product complex of the vapor-phase ligand redistribution Zn(CH3)2 + AlCl3 → Zn(CH3)Cl + Al(CH3)Cl2, 2S+1 = 1 by ωB97M-V//ωB97X-D3(BJ) (remark: not checked against measurements) => H(298 K) − ΣH(free reactants, 298 K) -126.4 kJ/mol
Al2O3 on cation-terminated In0.5Ga0.5As(001), As vacancy (charge +1; 7.9 Å into the In0.5Ga0.5As from the interface; nearest its centre are In at 2.1 Å, In at 2.1 Å and Ga at 3.0 Å) in a stack by PBEsol on HSE06 geometries (remark: atoms' shifts narrowly missed their lab check; one small model of the interface; the alloy is an ordered stand-in) => defect-induced initial-state As 3d binding-energy shift averaged over 2 atoms 4.2 Å from the defect center (lower-valued of 2 site types at that distance) 0.08 eV, defect-induced chemical shift of the arsenic 3d binding energy (initial state, one atom, higher-valued of 2 environments at 4.2 Å from the defect centre) 0.13 eV, initial-state As 3d BE shift due to the defect for the atom with the lower of 2 distinct values 4.3 Å from its center 0.16 eV, defect-induced initial-state As 3d binding-energy shift averaged over 2 atoms 4.3 Å from the defect center (higher-valued of 2 site types at that distance) 0.27 eV, initial-state Ga 2p XPS shift produced by the defect at a single atomic site 4.8 Å from its center 0.18 eV
La,Sc-codoped polar orthorhombic (Pca2_1) Hf0.5Zr0.5O2 with La on 3.12% and Sc on 3.12% of the cation sites and compensating vacancies on 1.56% of the O sites, fully relaxed, one Hf15Zr15LaScO63 SQS, uniform switching through the tetragonal P4_2/nmc structure by r2SCAN+rVV10 (remark: the tetragonal structure is distorted) => volume per cation site at the transition state 33.91 Å3, calculated band-gap energy (at the transition state) 4.3 eV
LaPt2B2C (lanthanum platinum borocarbide) [I4/mmm], cell and coordinates from the r²SCAN meta-GGA by DFT-PBEsol => average Fermi velocity 5.93 ×10⁵ m/s
bare RuAl(110) surface, C atom (in C4F3; bonded to 2 C, and to Ru of the surface) of reacted hexafluorobutadiene (split into 3 × F (on Al and Ru) and C4F3 (on Al and Ru)), 1.00 nm⁻² coverage by PBEsol ΔSCF on r2SCAN+rVV10 geometries (remark: not checked against measurements; other products may be lower) => core-level C 1s binding-energy shift (relative to C bonded to 2 C and F in gaseous C4F6, after adding the adsorbate-free surface's work function) -4.86 eV
a-InGaZnO (In:Ga:Zn = 3:1:1), Zn atom (bonded to 4 O; 3.70 Å from the defect) at interstitial H (charge +1; as a hydroxyl; nearest metals Zn at 2.4 Å, Zn at 2.4 Å, In at 2.6 Å, Zn at 2.8 Å and Zn at 2.9 Å) by DFT-r2SCAN (remark: not checked against measurements; a learned potential made the glass; without the cell's charged background, about 0.2 eV higher per unit of positive charge; with the core hole its sign may differ) => Zn 1s binding energy shift in the initial-state approximation, relative to the Zn mean in the pristine film 0.06 eV, initial-state zinc 1s core-electron binding energy minus that of the same atom without the defect 0.09 eV
the gas-phase dissociative electron attachment e⁻ + PbOF2 → PbF2 + O⁻ by B2GP-PLYP-D3(BJ)//ωB97X-D3(BJ) (remark: not checked against measurements) => thermochemical threshold at 0 K -0.97 eV
sodium interstitial in amorphous Al2O3, E_F − E_VBM = E_g/2 by DD-PBE0 on r2SCAN geometries (remark: not checked against measurements; a learned potential made the glass) => preferred charge state 1 e
pristine ruthenium (0001) substrate, W atom (in Cl3OW; bonded to O and 3 Cl, and to 2 Ru of the surface) of reacted WOCl4 (split into Cl3OW (on Ru) and Cl (on Ru)), 0.99 nm⁻² coverage by r2SCAN ΔSCF on r2SCAN+rVV10 geometries (remark: its lab check passed, but had no case like this; its calibration, in a metal, may not carry over; other products may be lower; less sure for a transition metal in a compound) => binding energy of the W 4f7/2 photoemission line (zero at the Fermi level, calibrated using one measured line) 32.71 eV
Si(110)–SiO2 interface, O atom (bonded to 2 Si at 1.63 to 1.64 Å with an angle of 121°; 2.8 Å from the defect's centre; 2.1 Å into the amorphous SiO2 from the interface) at an O vacancy (charge 0; 2.5 Å into the amorphous SiO2 from the interface) in a stack by r2SCAN ΔSCF on HSE06 geometries (remark: atoms' shifts narrowly missed their lab check; one small model of the interface) => ΔBE(O 1s) vs. the interior mean of defect-free amorphous SiO2 -0.78 eV
gaseous IrH3, name: iridium trihydride by ωB97M-V//ωB97X-D3(BJ) (remark: not checked against measurements; includes a large, rough spin-orbit shift) => vertical ionization potential 8.89 eV
amorphous HfAl2O5, reaction Al-O + HF → Al-F + H-O of one molecule with one Al-O bond, at one 1.82 Å bond picked as typical, with the attacked Al bonded to 5 O, and the leaving O to 3 Al at angles of 98° and 132° to the bond by PBE0-D3(BJ) on r2SCAN+rVV10 geometries (remark: the same calculation in r2SCAN+rVV10 missed its lab check on reaction energies; a learned potential made the glass; other bonds change too; the search is unsure in glasses with a metal; the molecule splits at another bond first; the attacked bond doesn't fully break) => energy of the product minus that of the free molecule plus the empty glass -0.22 eV
rock-salt ZrN [Fm-3m], r2SCAN structure by r2SCAN + Boltzmann transport with a constant relaxation time (remark: this method missed its lab check on Hall coefficients for a constant mean free path) => ordinary Hall coefficient for ω_cτ ≪ 1 at 295 K (R_H < 0 for electrons) -1.26 ×10⁻¹⁰ m³/C
the gas-phase reaction ZnMe2(NH3) → ZnMe2 + NH3 by a collision-limit estimate on CCSD(T)//PBE0-D3(BJ) (remark: not checked against measurements) => upper limit of log10 k∞ (k∞ in s⁻¹) at 200 °C 12.1, upper limit of log10 k∞ (k∞ in s⁻¹) at 300 °C 12.6, upper limit of log10 k∞ (k∞ in s⁻¹) at 400 °C 13.0
reaction Mg(NH2)⁺(g) → Mg⁺(g) + NH2(g) by ωB97M-V//ωB97X-D3(BJ) (remark: not checked against measurements) => energy change on dissociation at 0 K 2.44 eV
alpha-quartz silicon dioxide, Al(Si)–H(i) center, charge -1, spin 1/2, about C1 symmetry, nucleus: O with 1 Si at 1.57 Å and 1 Al at 1.73 Å, 2.24 Å from the atom with the most spin by DD-PBE0 on HSE06 geometries (remark: this charge is never the stable one) => isotropic part of the ¹⁷O hyperfine tensor -45.0 MHz, oxygen-17 anisotropic hyperfine constant b, defined by A∥ = a + 2b -5.53 MHz, nuclear quadrupole coupling constant of ¹⁷O -3.82 MHz, Voronoi spin population of the atom 0.032 electrons
m-zirconium oxide, Al(Zr)–V(O) center, charge +1, on the O site with 3 Zr at 2.05 to 2.16 Å, atom: O with 1 Al at 1.92 Å and 2 Zr at 2.05 to 2.09 Å, 1.9 Å from the defect by PBEsol ΔSCF on r2SCAN geometries (remark: such values missed their lab check) => O 1s core-level shift relative to the same site in the perfect crystal 0.31 eV, O 1s BE shift referenced to the mean over O sites in the pristine host 0.09 eV
cubic boron arsenide, Cr(B) defect, defect conc. 1E20/cm3, q = +1, 2 unpaired e⁻, excl. free-carrier scattering by PBEsol (partly with r2SCAN force constants) + T-matrix and Boltzmann transport (remark: the same calculation in r2SCAN missed its lab check on dopants that give free carriers; leaves out scattering by the defect's spin or reorientation; from a small supercell, whose images affect the defect strongly) => phonon thermal conductivity degradation (T = 300 K) 90 %, defect contribution to the thermal resistivity at 300 K 7.3 m K/kW
Rh_2 cluster adsorbed on Cu(111), most stable isomer lying flat on the surface by r2SCAN+rVV10 => shortest Rh-Rh bond length in the cluster 2.38 Å, nearest-neighbor distance to a surface Cu atom 2.43 Å, total Bader charge of the cluster -0.23 e, total Hirshfeld spin moment of the cluster 2.6 μ_B, cluster adhesion energy referenced to the unrelaxed gas-phase cluster in its supported shape (positive means bound) 5.73 eV
Si(100) 2×1 with both atoms of every dimer bearing one H, etch step (*Ge)(*Si)(*SiH)SiH + H2O2(g) → (*Si)(*SiH)SiH(OH) + *Ge(OH) (H2O2 breaking the Si-Ge back bond; Ge in place of one of the site's Si neighbours), A = 1.18 nm² per surface cell by r2SCAN+rVV10 (remark: not checked against measurements) => adsorption energy E_ads prior to reaction, with negative values for exothermic adsorption -0.30 eV, product energy with respect to the separated reactants -3.68 eV
aqueous equilibrium [Hf(OH)2(H2O)6]²⁺ + Cl⁻ + H⁺ ⇌ [HfCl(OH)(H2O)6]²⁺ + H2O by r2SCAN-D4/SMD//B3LYP-D4 with no outer waters and a literature proton hydration energy (remark: not checked against measurements, and ωB97M-V/SMD's mean absolute error on binding constants is 8.1 log units) => base-10 logarithm of the equilibrium constant at 25 °C 6.6
Co (cobalt) [Fm-3m], interstitial N diffusion, ferromagnetic phase, in N2 at P = 1 bar, infinite-dilution behavior and no compound precipitation assumed by PBEsol + harmonic transition-state theory on rescaled RPBE geometries and vibrations (remark: the same calculation in RPBE missed its lab check on diffusivities; beyond the dilute limit, so only a formal value) => log₁₀[Φ/(atoms m⁻¹ s⁻¹)] at 100 °C -0.7
gas-phase dissociation BMe(NH3) → BMe + NH3 by B2GP-PLYP-D3(BJ)//ωB97X-D3(BJ) (remark: not checked against measurements) => bond dissociation energy D_0 0.33 eV
SiH4 adsorbed on the Si-terminated C54-TiSi2(111) surface precovered with 8.8 Si atoms/nm², lateral cell area: 1.36 nm² by rev-vdW-DF2 => q_Bader(ads) -0.03 e, change in work function due to adsorption -0.03 eV, largest harmonic frequency of the adsorbed species 2173 1/cm